DFT results

crystal & system & theory & d(Cl_ads–W_surf), shortest [Å] & d(Hf_ads–W_surf), shortest [Å] & height of the precursor Hf atom above the topmost heavy atom of the undisturbed layer [Å] & net charge of the adsorbed molecule by Bader charge analysis [e] \\
\hline
clean tungsten (110) surface & trichloro(cyclopentadienyl)hafnium adsorbed on a full inhibitor layer of acetylacetone (enol) (bound by Hacac → C5H7O2* + ½ H2; 2.7 per nm²), less one molecule per cell,, A = 1.48 nm² per cell & r2SCAN+rVV10 & 2.50 & 2.90 & -0.9 & -0.71 \\